{"formula": "reaction Ir(acac)(CO)2* + H* → Ir(CO)2* + Hacac* on Ir(100)", "case": "Hacac: acetylacetone (enol), acac: acetylacetonate", "xc": "rev-vdW-DF2", "remark": "this method puts whole depositions too far uphill", "reaction energy at infinite separation of the adsorbed species [eV]": -0.46}
{"formula": "dissociation of adsorbed CCHCHCCHC to adsorbed CCHCHC and CHC on the Rh(111) surface with CO preadsorbed at a coverage of 4.0 nm⁻²", "case": "1.01 nm² cell", "xc": "RPBE//rev-vdW-DF2", "remark": "not checked against measurements", "reaction energy at infinite separation of the adsorbed species [eV]": 0.32}